Simulation summary

With LDA, we obtain for AlAgS<sub>2</sub> [P3m1, #156] (shear strain of +1.5% between the [1-100] and [0001] directions) a m<sub>h</sub>* (harmonic average over directions) of 0.692 m₀, a total energy per atom referenced to zero strain of 0.255 meV atom⁻¹ and a stress in shear of 0.325 GPa.
With HSEsol+SOC, we obtain for TaZr<sub>3</sub>C<sub>2</sub> [Pm, #6] a theoretical band gap of 0.00 eV.